DFT results

## cesium zinc iodide (CsZnI<sub>3</sub>) [Cmc2<sub>1</sub>], at 6 gigapascals
revM06 results
theoretical band gap E<sub>g</sub>: 5.26 eV

## Ti5SiMo2Ru4 [I4/mmm]
rVV10 results
theoretical band gap E<sub>g</sub>: 0.00 eV

## Au<sub>2</sub>AgZn intermetallic [R-3m]
HSE06 results
theoretical band gap E<sub>g</sub>: 0.00 eV

## Ag2InGaSeTe3 [P1], at 6 GPa
LDA results
remark: doubtful: this method may have relaxed the cell to another structure than the given one
theoretical band gap E<sub>g</sub>: 0.35 eV